First-principles data

1. GaTa₂Zr₂B₆ (space group P3m1, no. 156): r²SCAN shear modulus of elasticity 170 GPa, Young's modulus of elasticity 408 GPa
2. P42/mnm TiO2(110) on P42/mnm GeO2(100), fit 3: r²SCAN+rVV10 ideal work of separation 0.311 J m-2, shortest nearest-neighbor distance across the interface 2.12 Å, interfacial dipole -0.815 eV
3. KZnF₃ (100) on top of Cu₃NbSe₄ (100): r²SCAN+rVV10 with HSE06 band edges ΔEv (KZnF₃ relative to Cu₃NbSe₄) -2.27 eV, ΔEc (KZnF₃ relative to Cu₃NbSe₄) 1.96 eV
4. junction between In₀.₅Al₀.₀₆₂₅Ga₀.₄₃₇₅As and Al₀.₀₆₂₅Ga₀.₉₃₇₅As₀.₆₂₅Sb₀.₃₇₅, strained to InP (001): HSE06 + SOC ΔEc (Al₀.₀₆₂₅Ga₀.₉₃₇₅As₀.₆₂₅Sb₀.₃₇₅ relative to In₀.₅Al₀.₀₆₂₅Ga₀.₄₃₇₅As) 0.353 eV, ΔEv (In₀.₅Al₀.₀₆₂₅Ga₀.₄₃₇₅As relative to Al₀.₀₆₂₅Ga₀.₉₃₇₅As₀.₆₂₅Sb₀.₃₇₅) -0.372 eV, calculated band gap Eg of In₀.₅Al₀.₀₆₂₅Ga₀.₄₃₇₅As 0.742 eV, calculated band gap Eg of Al₀.₀₆₂₅Ga₀.₉₃₇₅As₀.₆₂₅Sb₀.₃₇₅ 0.722 eV
5. SrHfO₃ (001) on AlGaAs₂ (100) [zincblende (110)]: r²SCAN+rVV10 ideal work of separation 1.85 J m-2, shortest nearest-neighbor distance across the interface 1.77 Å, interfacial dipole -1.62 eV
6. a-P₀.₇Zr₀.₃O₂.₃₅/4H-SiC: r²SCAN (remark: a learned potential made the glass) insulator mass density ρ 2.68 g/cm3, high-frequency dielectric constant of the insulator 2.41
7. Os on In2AsP(110): r²SCAN with HSE06 band edges (remark: this method failed a lab check: a barrier's change between two contacts on one III–V crystal; this method failed a lab check: a barrier's change between two nitrides or other such compounds on Si or Ge) Schottky barrier Φn -0.457 eV, Schottky barrier Φp 1.21 eV
8. GaInTeO₆ (space group P321, no. 150): G0W0 with the Bethe-Salpeter equation (from r²SCAN) calculated G0W0+BSE optical gap 3.98 eV, lowest direct excitonic transition energy from G₀W₀ and the Bethe–Salpeter equation 4.02 eV, calculated excitonic binding energy entering the optical bandgap 0.22 eV
9. P-3m1 CaZn2As2(0001) on I4/mmm SrO2(001): r²SCAN+rVV10 ideal work of separation 0.616 J m-2, shortest nearest-neighbor distance across the interface 2.16 Å, interfacial dipole 1.06 eV
10. monolayer WSi2N4 on Mg(0001): r²SCAN+rVV10 ideal work of separation (unrelaxed) 0.212 J m-2, vertical distance between the monolayer and the surface 3.86 Å, work function Φ of the contact 3.89 eV, shift of the vacuum level caused by the 2D overlayer -0.295 eV
11. Fm-3m LiF(100) on F-43m Li2AgSb(100): r²SCAN+rVV10 ideal work of separation 0.446 J m-2, shortest nearest-neighbor distance across the interface 1.82 Å, interfacial dipole -0.751 eV
12. Pm-3m RuAl(110) on R3c Ag3AsSe3(11-20): r²SCAN+rVV10 with HSE06 band edges (remark: this method failed a lab check: a barrier's change between two metals on one substrate) Schottky barrier Φn 0.980 eV, Schottky barrier Φp 0.367 eV
13. 1L-TiNBr/1L-In2Se3-oct: HSE06 with r²SCAN's spin-orbit shift calculated band gap Eg of In₂Se₃-oct 1.50 eV, calculated band gap Eg of TiNBr 1.60 eV
14. Ta₇C₃ (space group C2/m, no. 12): r²SCAN average volume per atom 14.3 Å^3/atom
15. Ni (001)/BaO-terminated cubic perovskite-type BaZrO₃ (001) interface: r²SCAN+rVV10 interface distance d_int 2.36 Å
16. 1L-GaSe/Ni (100): r²SCAN+rVV10 ideal work of separation (unrelaxed) 1.13 J m-2, vertical distance between the monolayer and the surface 2.17 Å, work function Φ of the contact 5.05 eV, shift of the vacuum level caused by the 2D overlayer -0.765 eV
17. KTaO₃ (110) on LaGaO₃ (100): r²SCAN+rVV10 ideal work of separation 3.08 J m-2, shortest nearest-neighbor distance across the interface 1.96 Å, interfacial dipole -1.29 eV
18. F-43m AlP(110) on R-3 Y6WO12(01-12), fit 2: r²SCAN+rVV10 with HSE06 band edges ΔEv (AlP relative to Y₆WO₁₂) 1.49 eV, ΔEc (AlP relative to Y₆WO₁₂) -0.665 eV
19. amorphous Hf1O1.22N0.52 on GaN: r²SCAN (remark: a learned potential made the glass) insulator mass density ρ 9.63 g/cm3, high-frequency dielectric constant of the insulator 5.17
20. a-BeSiO₃/GaN: r²SCAN (remark: a learned potential made the glass) insulator mass density ρ 2.25 g/cm3, high-frequency dielectric constant of the insulator 2.29
21. cubic C (111) on top of In₂Si₂O₇ (110): r²SCAN+rVV10 with HSE06 band edges ΔEv (C relative to In₂Si₂O₇) 3.09 eV, ΔEc (C relative to In₂Si₂O₇) 3.62 eV
22. a-Al₂O₃–IrRh interface: r²SCAN with HSE06 band edges (remark: a learned potential made the glass; doubtful) Schottky barrier Φp 3.47 eV
23. Pm-3m SrTiO3(100) on Pa-3 FeS2(100): r²SCAN+rVV10 with HSE06 band edges ΔEv (SrTiO₃ relative to FeS₂) -0.0596 eV, ΔEc (SrTiO₃ relative to FeS₂) 1.04 eV
24. orthorhombic CaSnO₃ (010) on SrZnF₄ (001): r²SCAN+rVV10 ideal work of separation 1.70 J m-2, shortest nearest-neighbor distance across the interface 2.05 Å, interfacial dipole -0.952 eV